Calculated properties

L12 Rh3V, monocrystalline with (110) top facet, current flow along [001], zero surface specularity by r²SCAN + a Boltzmann size-effect model (remark: not checked against measurements; its bulk resistivity comes from a calculation that missed its lab check) -> line resistivity at 295 K (5 nm CD, aspect ratio 1) 30.7 μΩ-cm, line resistivity at 295 K (10 nm CD, aspect ratio 1) 20.3 μΩ-cm, line resistivity at 295 K (20 nm CD, aspect ratio 1) 15.0 μΩ-cm
amorphous In-Ga-Zn-O (In:Ga:Zn = 1:1:2), Zn atom (bonded to 3 O; 3.47 Å from the defect) at an O vacancy (charge 0; the missing O was bonded to 1 In, 1 Ga and 2 Zn; nearest metals In at 1.5 Å, Zn at 2.2 Å, Zn at 2.3 Å, Ga at 2.7 Å and Zn at 3.5 Å) by HSE06 on r²SCAN geometries (remark: such values missed their lab check; a learned potential made the glass) -> ⁶⁷Zn NMR quadrupolar coupling parameter C_Q 51.0 MHz
Cl substituting for Ru at the Σ3 (111)[1-10] symmetric tilt grain boundary in CsCl-type RuAl, 1.62 solute atoms per nm² by DFT (PBEsol) (remark: not checked against measurements) -> E_seg at the most stable site vs. the same site type in bulk RuAl (negative if bound) -1.05 eV
short-circuited SrRuO3/PbTiO3/SrRuO3 (001) capacitor with a tetragonal P4mm film and RuO2-terminated electrodes, 17 cation planes with PbO outermost, ε_biaxial = -3%, SrRuO3 (Pm-3m perovskite) strained to the film's in-plane cell, sharp-interface monodomain model by LDA on r²SCAN+rVV10 geometries (remark: the same calculation in HSE06 missed its lab check; sensitive to spin; carriers spilled into the film in r2SCAN+rVV10, so barriers and fields reflect a pinned band edge, not the interface) -> n-type SBH (polarization away from the interface) 1.35 eV, conduction-band offset from the electrode Fermi level (P toward the interface) -0.31 eV, φ_Bp at the interface where P points from the electrode into the film 0.30 eV, Schottky barrier for holes Φ_Bp (P toward the contact) 1.96 eV
ScAl3 in Pm-3m, S at an interstitial site, lowest-energy site, S coordinated by 5 Al, host Al pushed off lattice sites, relative to S2 gas by r2SCAN meta-GGA (remark: not checked against measurements) -> dissolution energy neglecting zero-point vibrations 1.48 eV, heat of solution with zero-point correction 1.49 eV
gas-phase reaction ReCp(C2Me2)(CO)2 → ReCp(CO)2 + butyne, C2Me2: 2-butyne, butyne: 2-butyne by CCSD(T)//PBE0-D3(BJ) (remark: not checked against measurements) -> bond strength as the dissociation enthalpy at T = 298 K 207.7 kJ mol⁻¹
gaseous CrOCl4, name: tetrachlorooxochromium by PBE0-D3(BJ)//ωB97X-D3(BJ) (remark: not checked against measurements; the double hybrid and the other functionals disagree) -> vertical IE 10.61 eV, adiabatic ionization energy (rearranged cation) 9.52 eV
an extra Mo atom in organosilicate glass (SiCOH) with one methyl group to three Si, charge 0, mean over cells' lowest sites by r2SCAN meta-GGA (remark: this method missed its lab check; the glass is a bond-switching model) -> nearest-neighbour distance from Mo 1.72 Å
an adlayer of atomic N on Si-terminated TaSi2(10-12), 1.53 nm² cell by rev-vdW-DF2 (remark: the surface itself rearranges) -> work function at a coverage of 9.8 per nm² 4.86 eV, mean net charge per adsorbate from Bader analysis, coverage 9.8 per nm² -1.92 e, work function at a coverage of 15.7 per nm² 5.79 eV, mean net charge per adsorbate from Bader analysis, coverage 15.7 per nm² -1.97 e
Mg-doped anatase TiO2 with 2 Mg substituting for Ti and 2 oxygen vacancies per 8 formula units, most stable configuration found, fully relaxed cell, P21 symmetry by r²SCAN+rVV10 (remark: not checked against measurements; the anatase cell is probably only metastable; the anatase cell is partly reconstructed) -> mean Ti–X distance (X = bonded atom) 1.875 Å, effective coordination number (ECoN) of Ti 4.6, mean Mg–X distance (X = bonded atom) 2.073 Å, effective coordination number (ECoN) of Mg 5.4
O-site vacancy in 1:2 In:Zn amorphous oxide (cation atomic ratio), simulation cell of 156 atoms, sample ID 5, Fermi level at the conduction band bottom, energies vs. ½O2 by HISS (remark: a learned potential made the glass; not checked against measurements) -> formation energy E^f[X^q] of the lowest-energy site, q = +2 3.05 eV, formation energy E^f[X^q] of the lowest-energy site, q = 0 2.71 eV
organosilicate glass (SiCOH) in porous form (methyl:Si = 2:3, cell formula Si27C18O45H54), one Ar atom, deepest energy well in a single cell, centered 2.88 Å from the closest atom of the undisturbed matrix, with a closest contact of 3.01 Å between Ar and H by r²SCAN on r²SCAN+rVV10 geometries (remark: not checked against measurements; the glass is a bond-switching model) -> incorporation energy E_inc (free-gas reference, negative means bound) -0.06 eV
the reaction RuO(Me-amd)* → RuO* + Me-amd* on Ru(0001), Me-amd: N,N'-dimethylacetamidinate by r²SCAN+rVV10//rev-vdW-DF2 (remark: the same calculation in rev-vdW-DF2 missed its lab check) -> forward activation barrier from the adsorbed reactant 0.61 eV
isolated system of one neutral silicon atom and one neutral tantalum atom, lowest state identified, spin-unrestricted SCF by scalar-relativistic CCSD(T) (remark: less sure, as one determinant describes the pair poorly; unlike r2SCAN's) -> number of excess majority-spin electrons at a distance of 1.4 Å 1, number of excess majority-spin electrons at a distance of 1.8 Å 1
diamond cubic Si in Fd-3m, substitutional K by HSE06 hybrid DFT (remark: this charge state isn't settled) -> shortest K–Si separation, defect charge +2 2.96 Å, displacement of K from the lattice site in charge state +2 0.48 Å
an S vacancy near the interface of amorphous Al2O3 on monolayer MoS2, 1.5 Å into the monolayer MoS2 from interface 2, at a site bonded to 3 Mo, Fermi level at the VBM of monolayer MoS2, against orthorhombic S8 by HISS (remark: one site in one model; not checked against measurements) -> formation energy of the +1 charge state 3.06 eV, formation energy of the 0 charge state 3.18 eV, formation energy of the -2 charge state 6.39 eV
the gas-phase dissociative electron attachment e⁻ + ZrCpCl2 → ZrCl2⁻ + Cp by PBE0-D3(BJ)//ωB97X-D3(BJ) (remark: not checked against measurements) -> thermochemical threshold at 0 K 3.44 eV
exchange reaction SiCl4(g) + Zn(C2H5)2(g) → SiCl3CH2CH3(g) + Zn(C2H5)Cl(g) by CCSD(T)//ωB97X-D3(BJ) (remark: not checked against measurements) -> enthalpy of reaction at 298 K -98.9 kJ mol⁻¹
Pt(CH2CHCH) adspecies on the Si-terminated (011) surface of PtSi (cell axes b < a < c) by rev-vdW-DF2 -> net Bader charge of the adsorbate -1.56 e, ΔΦ_ads at an area of 1.58 nm² per adsorbate -0.37 eV, top harmonic vibrational frequency of the adsorbed species 3021 cm-1
OsSi in Pm-3m, interstitial Os by r²SCAN + defect scattering theory (remark: not checked against measurements; a host atom left its site as it relaxed; spin-orbit coupling would change it) -> specific residual resistivity (dilute limit) 40.8 μΩ cm per at.%
one Rh atom on free-standing monolayer 1H-MoS2 with one Mo vacancy by rev-vdW-DF2 on r²SCAN+rVV10 geometries (remark: the same calculation in r2SCAN+rVV10 missed its lab check) -> E_ads at the most favorable site, referenced to the isolated atom, positive for binding 9.26 eV, E_TS (through-sheet penetration, free atom = 0) -5.72 eV, ΔE_min (ref. adatom on pristine sheet) -5.97 eV, energy of the penetration transition state referenced to the adatom on the pristine sheet -2.43 eV
aqueous conversion of [TaO(OH)3(H2O)2] and C2H8O7P2 into [Ta(C2H6O7P2)(OH)3(H2O)] with elimination of 2 H2O, ligand, in any protonation state: 1-hydroxyethane-1,1-diphosphonate by ωB97M-V/C-PCM//B3LYP-D4 with no outer waters (remark: not checked against measurements, and ωB97M-V/SMD's mean absolute error on binding constants is 8.1 log units) -> common logarithm of the reaction equilibrium constant at 25 °C 18.3
amorphous SiO2 with 4.1 OH/nm², reaction [C2H2N3]* + Ru(tmm)(CO)3 → [C2H2N3]Ru(tmm)(CO)2* + CO (Ru(tmm)(CO)3 = tricarbonyl(trimethylenemethane)ruthenium) at a full inhibitor layer of 1,2,4-triazole (bound by triazole + OH* → C2H2N3* + H2O; 3.4 per nm²), 1.45 nm² supercell, gas pressure 10 Pa by transition-state theory on HSE06-D3(BJ)//r²SCAN+rVV10 (remark: not checked against measurements; an unconfirmed saddle; one patch of a glass that a learned potential made; the slab has a lower form; with estimated vibrations) -> activation energy for reaction out of the adsorbed state from the Arrhenius equation at 250 °C 1.87 eV, common logarithm of the forward reaction rate coefficient (per second, from the adsorbed state) at 250 °C -6.1, log k_b (base 10, backward reaction, s⁻¹) at 250 °C 3.3, log10 of the reactive sticking coefficient at 250 °C -18.9
isolated system of one neutral calcium atom and one neutral molybdenum atom, lowest state identified, spin-unrestricted SCF by scalar-relativistic r²SCAN -> ⟨S²⟩(R = 2 Å) 6.21, ⟨S²⟩(R = 2.2 Å) 6.42, ⟨S²⟩(R = 2.4 Å) 6.54, ⟨S²⟩(R = 2.6 Å) 12.03, ⟨S²⟩(R = 2.8 Å) 12.03
monoclinic ZrO2, complex formed by H at an interstitial site and H at an interstitial site, charge 0, atom: O with 3 Zr at 2.04 to 2.19 Å, 1.9 Å from the defect by r2SCAN meta-GGA -> net Bader charge on O in the ground state -1.30 e, change in O Bader charge relative to the perfect crystal 0.00 e
the aqueous cleavage of the Si-H bond of Si(GeH3)2(OH)-H (a cluster model of SiGe) by OH⁻, 3 further explicit waters, etchant at 1 mol/L, associative path by PBE0-D3(BJ)/SMD//B3LYP-D4 (remark: this method missed its lab check) -> G_rel of the reactant complex (RC) at 25 °C, with the infinitely separated reactants set to zero -16.5 kJ mol⁻¹, relative Gibbs free energy of TS1 (Si-O bond forming and 2 H transfers, 25 °C, separated reactants set to zero) 46.4 kJ mol⁻¹, ΔG for forming the first intermediate, an adduct, from the separate reactants at 25 °C 9.1 kJ mol⁻¹, Gibbs free energy of TS2 (Si–H bond cleavage) relative to the separated reactants at 25 °C 43.2 kJ mol⁻¹, Gibbs free energy of the second intermediate (bond cleaved, new group on the central atom) relative to the separated reactants at 25 °C 23.8 kJ mol⁻¹, relative free energy of the product complex (PC) at 25 °C, with the sum of the isolated reactants set to zero -75.6 kJ mol⁻¹
the gas-phase reaction SnH3(NiPr2) → SnH3 + NiPr2 by a collision-limit estimate on PBE0-D3(BJ) (remark: not checked against measurements) -> log10 of an upper bound on the high-pressure rate constant in s⁻¹ at 200 °C -6.6, log10 of an upper bound on the high-pressure rate constant in s⁻¹ at 300 °C -2.2, log10 of an upper bound on the high-pressure rate constant in s⁻¹ at 400 °C 0.9
gaseous WBr4 by ωB97X-D3(BJ) -> dipole moment μ 0.01 D
F-adsorbed Al(100) (θ = 12.6 F/nm², initially adsorbate-free surface), reaction 1/2 F2(g) → F(surface), 1.27 nm² surface cell by r²SCAN+rVV10 (remark: this method missed its lab check; a rebuilt layer, which a real surface needn't reach) -> mean ΔE_rxn from zero up to this coverage -4.89 eV, mean differential reaction energy over the coverage step from 9.4 per nm² to this coverage -5.21 eV
amorphous In-Ga-Zn-O (In:Ga:Zn = 5:1:6), O atom (neighbours Ga at 1.85 Å (which has 4 O), Zn at 2.03 Å (4 O), In at 2.13 Å (5 O); 3.26 Å from the defect) at an O vacancy (charge +2; the missing O was bonded to 3 In; nearest metals In at 2.3 Å, In at 2.5 Å, In at 3.0 Å, In at 3.2 Å and In at 3.3 Å) by r²SCAN ΔSCF (remark: not checked against measurements; a learned potential made the glass; includes a lasting rearrangement of the glass; without the cell's charged background, about 0.2 eV higher per unit of positive charge) -> XPS chemical shift ΔE_b of the O 1s level relative to its mean in the defect-free film -0.05 eV
inward migration of atomic hydrogen at the (110) surface of rhodium, 1.6 H atoms/nm², from the lowest-energy site within 2.15 Å below the surface to the lowest-energy site at a depth of 2.15–4.3 Å by rev-vdW-DF2 -> overall activation energy (no ZPE) 0.42 eV, zero-point energy (ZPE) contribution to the activation barrier 0.05 eV, attempt frequency at 300 °C 7.4e+12 s⁻¹
Ag at the Σ7 (111) twist grain boundary in fcc Cu, on Cu sites, solute coverage 2.58 atoms/nm² by PBEsol + Landauer transport (remark: the same calculation in r2SCAN missed its lab check on pure metals' clean boundaries; the solute changed the boundary's structure; may not be converged) -> excess specific resistance relative to the clean boundary 0.016 fΩ m², specific resistance 0.122 fΩ m², R̄ 12.0 %, area-normalized Landauer conductance 0.9808 ×10¹⁵ S/m²